Calculated properties

low-density amorphous InGaZnO₄ (5.24 g/cm³), O atom (bonded to 2 Ga and 1 Zn; 2.94 Å from the defect) at an O vacancy holding one H (charge -1; as H on metal; the missing O was bonded to 2 Ga and 1 Zn; nearest metals Ga at 1.8 Å, Zn at 2.0 Å, Ga at 2.8 Å, Zn at 3.1 Å and Zn at 3.6 Å) by r²SCAN (remark: such values missed their lab check; a learned potential made the glass; it may ionize in a larger cell; metals trap two of the electrons, and in HSE06 such forms are almost never as stable as charge +1) => quadrupole coupling C_Q of ¹⁷O -5.01 MHz, field-gradient asymmetry η 0.77